formula	symmetry	functional	average volume per atom [Å³/atom]
TlBa$_{8}$InSb$_{6}$O$_{24}$	I$\bar{4}$m2	r2SCAN+rVV10	15